Calculated properties

GaAl₄N₅ (No. 82) | PBEsol (remark: without LO-TO splitting) | top optical phonon: 717 cm-1